Computed values

formula & space group & method & remark & ΔH$_{mix}$ relative to Nb$_2$CN (Amm2) and Nb$_2$SiN (Amm2) [meV/atom] \\
\hline
orthorhombic C2 N3 Nb6 Si1 & Amm2, #38 & r2SCAN+rVV10 & doubtful: it includes the strain energy of another functional's geometry & 109.1 \\